RbKCeBr6 (P-31c) by r2SCAN+rVV10 → calculated energy gap 1.4 eV
TiRh (Cmcm) by r²SCAN → calculated energy gap 0.0 eV; vs observed: TiRh (phase not stated): band gap 0 eV (a metal, no gap)
C13H19NO5 (P21) by HSE06 → calculated energy gap 5.8 eV
Ti₃Pd₄Cu₂ (C2/c) by r²SCAN → calculated energy gap 0.0 eV
K₃PmDy₂Se₆ (C2/m) by HSE06 (remark: 4f levels left out) → calculated energy gap 2.7 eV
double perovskite LiLa₂IrO₆ by r²SCAN → calculated energy gap 0.4 eV
Sr2P3 (P21/c) by HSE06 → calculated energy gap 1.7 eV
RaIn₂Po₄ (I422) by HSE06 → calculated energy gap 0.8 eV
LiCuZrSe₃ (P2₁/m) by HSE06 → calculated energy gap 0.8 eV
Sc₃GeN (Cmcm) by r²SCAN → calculated energy gap 0.0 eV
Hf3C2S (P63/mmc) by r²SCAN → calculated energy gap 0.0 eV
Rb₂Zn₅Sb₄ (Cmcm) by r2SCAN+rVV10 → calculated energy gap 0.0 eV
BaYPdTe3 (Cmcm) by HSE06 → calculated energy gap 0.0 eV
RbYCuCl5 (C2/c) by HSE06 → calculated energy gap 3.9 eV
Sc₆Pd₅Si (Cmmm) by r²SCAN → calculated energy gap 0.0 eV
AgMg₂AlSe₄ (I4̄2m) by GW (G₀W₀@r2SCAN) → calculated energy gap 3.4 eV